Simulation summary

Q: What does PBEsol give for a neutral missing Mo atom (V(Mo)) in Mo-Ni-Ga compound MoNi9Ga2 (P4/mmm, no. 123) (supercell of 48 atoms)?
A: The density of states within about 0.4 eV of the Fermi energy is 0.961 states/eV per atom, the near-E_F spin polarization is -8.68 %, the net spin magnetic moment per cell is 2.472 μ_B and the maximum site-projected spin moment is 0.115 μ_B.

Q: What does r²SCAN give for the Mo-Cu-Al compound MoCuAl2 (P4/mmm, no. 123)?
A: The density of states within about 0.4 eV of the Fermi energy is 0.363 states/eV per atom, the near-E_F spin polarization is 26.89 % and the maximum site-projected spin moment is 0.567 μ_B.

Task: estimate the r2SCAN+D3(BJ)-ATM result for the zirconium titanium vanadium nitride Zr2Ti2VN5 (I4mm, no. 107).
Answer: density of states within about 0.4 eV of the Fermi energy 0.505 states/eV per atom

Task: estimate the r2SCAN+rVV10 result for the calcium manganese gallium oxide Ca2MnGaO5 (Cm, no. 8).
Answer: density of states within about 0.4 eV of the Fermi energy 0.068 states/eV per atom, near-E_F spin polarization 100 % and maximum site-projected spin moment 3.465 μ_B